At the ωB97M-V//r2SCAN+rVV10 level, an inhibitor layer of (dimethylamino)trimethylsilane (bound by SiMe3(NMe2) + H* → SiC3H9* + C2H7N) on a-TiO2 with an OH site density of 4.1 sites/nm² (in-plane cell area 1.46 nm²) (remark: r2SCAN+rVV10 missed its lab check on layers' densities and losses; one patch of a glass that a learned potential made) shows a reaction energy per added molecule from 0 to 0.7 per nm² of -1.24 eV, a reaction energy per added molecule from 0.7 to 1.4 per nm² of -1.01 eV, a reaction energy per added molecule from 1.4 to 2 per nm² of -1.10 eV, a reaction energy per added molecule from 2 to 2.7 per nm² of -0.94 eV and a reaction energy per added molecule from 2.7 to 3.4 per nm² of -1.02 eV. According to HSE06-D3(BJ)//r2SCAN+rVV10, an inhibitor layer of ethanethiol (bound by EtSH + OH* → C2H5S* + H2O) on amorphous HfO2 with 6.7 OH per nm² (1.19 nm² cell) (remark: r2SCAN+rVV10 missed its lab check on layers' densities and losses; one patch of a glass that a learned potential made) has a reaction energy per added molecule from 0 to 0.8 per nm² of -0.23 eV, a reaction energy per added molecule from 0.8 to 1.7 per nm² of -0.22 eV, a reaction energy per added molecule from 1.7 to 2.5 per nm² of -0.25 eV, a reaction energy per added molecule from 2.5 to 3.3 per nm² of -0.06 eV and a reaction energy per added molecule from 3.3 to 4.2 per nm² of 0.35 eV. At the BEEF-vdW on rev-vdW-DF2 geometries level, an ordered monolayer of the silanetriol C4H12O3Si (O-H* + R-Si(OH)3 → O-Si(OH)2R* + H2O, R = butyl) on silanol-terminated (101) alpha-cristobalite SiO2 with 4.9 Q³ Si-OH sites per nm² (remark: not checked against measurements; the silanes aren't cross-linked; a small difference, which magnifies errors) shows a differential reaction energy per molecule from 2.45 to 4.90 molecules/nm² (negative = favorable) of -0.6 eV. According to rev-vdW-DF2//r2SCAN+rVV10, an inhibitor layer of (dimethylamino)dimethyl(octyl)silane (bound by SiMe2(nOct)(NMe2) → SiC11H26N* + CH3*) on bare W(110) (1.48 nm² cell) (remark: r2SCAN+rVV10 missed its lab check on layers' densities and losses; this form may be reached only by further steps) has a reaction energy per added molecule from 0 to 0.7 per nm² of -3.14 eV, a reaction energy per added molecule from 0.7 to 1.3 per nm² of -2.47 eV and a reaction energy per added molecule from 1.3 to 2 per nm² of -0.92 eV.